First-principles data

dielectric-dependent r2SCAN hybrid on r2SCAN geometries run on SiC in P63mc, Ta on Si's site at the C core of the basal 30° Shockley partial, 4H polytype, Burgers vector 1/3⟨1-100⟩, line along ⟨11-20⟩, glide plane (0001), core structure: glide set, with its core atoms paired along the line, one defect per 12.3 Å of line (remark: the same calculation in r2SCAN missed its lab check in Si) finished: Eb to the dislocation (q = +1, Eb > 0 attractive) = 0.80 eV
r²SCAN run on In1 P1 in F-43m, interstitial H atom at the In-type core of a perfect 60-degree dislocation, Burgers vector 1/2⟨110⟩, line along ⟨110⟩, glide plane (111), core structure: glide set, with a 5/7 ring and a single period, one defect per 16.7 Å of line (remark: this method missed its lab check in Si; includes the potential of a charged line, which depends on the cell) finished: dislocation binding energy for a Fermi level 0.22 eV above the valence band maximum, positive if attractive = 0.48 eV, dislocation binding energy for a Fermi level 0.89 eV above the valence band maximum, positive if attractive = 1.12 eV
r²SCAN run on GaN in P63mc, Y on Ga's site at the threading mixed (a+c) dislocation, Burgers vector 1/3⟨11-23⟩, line along [0001], glide plane (1-100), lowest core structure found, one defect per 10.4 Å of line (remark: this method missed its lab check in Si; may not be converged with the cell's size; the clean core glided as it trapped holes) finished: dislocation binding energy for a Fermi level 0.5 eV above the valence band maximum, positive if attractive = 2.28 eV, dislocation binding energy for a Fermi level 1.99 eV above the valence band maximum, positive if attractive = 2.28 eV
HSE06 on r2SCAN geometries run on Si in Fd-3m, Ge substituting for Si at the 90° Shockley partial, Burgers vector 1/6⟨112⟩, line along ⟨110⟩, glide plane (111), core structure: glide set, with the single-period reconstruction, one defect per 15.4 Å of line (remark: the same calculation in r2SCAN missed its lab check) finished: Eb to the dislocation (q = 0, Eb > 0 attractive) = 0.10 eV
r²SCAN run on C in Fd-3m, S on C's site at the 90° Shockley partial, Burgers vector 1/6⟨112⟩, line along ⟨110⟩, glide plane (111), core structure: glide set, with the double-period reconstruction, one defect per 10.1 Å of line (remark: this method missed its lab check in Si) finished: dislocation binding energy for a Fermi level 0.01 eV above the valence band maximum, positive if attractive = 1.76 eV, dislocation binding energy for a Fermi level 3.88 eV above the valence band maximum, positive if attractive = 5.97 eV
r²SCAN run on Se1 Zn1 in F-43m, missing selenium atom at the zinc-terminated core of the 30° Shockley partial, Burgers vector 1/6⟨112⟩, line along ⟨110⟩, glide plane (111), core structure: glide set, unreconstructed, one defect per 16.0 Å of line (remark: this method missed its lab check in Si) finished: dislocation binding energy for a Fermi level 0.57 eV above the valence band maximum, positive if attractive = -0.10 eV, dislocation binding energy for a Fermi level 1.56 eV above the valence band maximum, positive if attractive = 1.62 eV
dielectric-dependent r2SCAN hybrid on r2SCAN geometries run on Al1 Sb1 in F-43m, Mg substituting for Al at the Sb core of a 30° Shockley partial, Burgers vector 1/6⟨112⟩, line along ⟨110⟩, glide plane (111), core structure: glide set, with its core atoms paired along the line, one defect per 17.5 Å of line (remark: the same calculation in r2SCAN missed its lab check in Si; includes the potential of a charged line, which depends on the cell) finished: Eb to the dislocation (q = -1, Eb > 0 attractive) = 0.48 eV
HSE06 on r2SCAN geometries run on BAs in F-43m, Au on B's site at the B core of the 30° Shockley partial, Burgers vector 1/6⟨112⟩, line along ⟨110⟩, glide plane (111), core structure: glide set, with its core atoms paired along the line, one defect per 13.5 Å of line (remark: the same calculation in r2SCAN missed its lab check in Si) finished: Eb to the dislocation (Eb > 0 attractive), EF at midgap, q_core = 0, q_bulk = -1 = 1.86 eV, Eb to the dislocation (q = +1, Eb > 0 attractive) = 2.08 eV, Eb to the dislocation (q = 0, Eb > 0 attractive) = 2.08 eV
HSE06 on r2SCAN geometries run on As1 Ga1 in F-43m, Fe_Ga at the As core of the vacancy-type Frank partial, Burgers vector 1/3⟨111⟩, line along ⟨110⟩, fault plane (111), lowest core structure found, one defect per 16.0 Å of line (remark: the same calculation in r2SCAN missed its lab check in Si) finished: Eb to the dislocation (q = 0, Eb > 0 attractive) = 0.79 eV
r²SCAN run on Te1 Zn1 in F-43m, interstitial Na at the core of the 30° Shockley partial dislocation with Zn core atoms, Burgers vector 1/6⟨112⟩, line along ⟨110⟩, glide plane (111), core structure: glide set, unreconstructed, one defect per 17.3 Å of line (remark: this method missed its lab check in Si; the core shifts or is rebuilt, so it depends on the defects' spacing; includes the potential of a charged line, which depends on the cell) finished: dislocation binding energy for a Fermi level 0.44 eV above the valence band maximum, positive if attractive = -0.07 eV, dislocation binding energy for a Fermi level 1.04 eV above the valence band maximum, positive if attractive = 0.70 eV
HSE06 on r2SCAN geometries run on S1 Zn1 in F-43m, S_Zn at the perfect screw dislocation, Burgers vector 1/2⟨110⟩, line along ⟨110⟩, core structure: shuffle set, in the middle of a six-membered ring, one defect per 15.2 Å of line (remark: the same calculation in r2SCAN missed its lab check in Si; the core shifts or is rebuilt, so it depends on the defects' spacing) finished: Eb to the dislocation (Eb > 0 attractive), EF at midgap, q_core = -2, q_bulk = 0 = 2.13 eV, Eb to the dislocation (q = +1, Eb > 0 attractive) = 1.79 eV, Eb to the dislocation (q = 0, Eb > 0 attractive) = 1.95 eV, Eb to the dislocation (q = -2, Eb > 0 attractive) = 2.97 eV
RPBE on PBEsol geometries run on Ta in Im-3m, substitutional Y (Ta site) at the mixed-character 1/2⟨111⟩ dislocation with 71° between line and Burgers vector, Burgers vector 1/2⟨111⟩, line along ⟨111⟩, glide plane (110), one defect per 8.5 Å of line (remark: the same calculation in r2SCAN missed its lab check) finished: segregation energy to the dislocation, sign chosen so that positive means attraction = 1.07 eV
r²SCAN run on Ge in Fd-3m, Cu on Ge's site at the perfect screw dislocation, Burgers vector 1/2⟨110⟩, line along ⟨110⟩, core structure: glide set, reconstructed with a double period, one defect per 16.1 Å of line (remark: this method missed its lab check in Si; the clean dislocation would itself be charged) finished: dislocation binding energy (positive = attractive), EF at 48% of the gap above the VBM, charge -1 at the core and -2 in the bulk = 1.08 eV
r²SCAN run on GaP in F-43m, In on Ga's site at the Ga core of the perfect 60° dislocation, Burgers vector 1/2⟨110⟩, line along ⟨110⟩, glide plane (111), core structure: glide set, with a 5/7 ring and a single period, one defect per 15.4 Å of line (remark: this method missed its lab check in Si) finished: dislocation binding energy for a Fermi level 0.22 eV above the valence band maximum, positive if attractive = 0.42 eV, dislocation binding energy for a Fermi level 1.11 eV above the valence band maximum, positive if attractive = 0.42 eV
r²SCAN run on AlAs in F-43m, interstitial Zn at the Al core of the 90° Shockley partial, Burgers vector 1/6⟨112⟩, line along ⟨110⟩, glide plane (111), core structure: glide set, with the double-period reconstruction, one defect per 16.1 Å of line (remark: this method missed its lab check in Si) finished: Eb to the dislocation (q = 0, Eb > 0 attractive) = 1.13 eV
r2SCAN on RPBE geometries run on Fe in Im-3m, Ni on Fe's site at the 1/2⟨111⟩ screw dislocation, Burgers vector 1/2⟨111⟩, line along ⟨111⟩, one defect per 7.4 Å of line (remark: this method missed its lab check; relaxed with another moment than this method's; functionals differ widely in iron) finished: segregation energy to the dislocation, sign chosen so that positive means attraction = -0.16 eV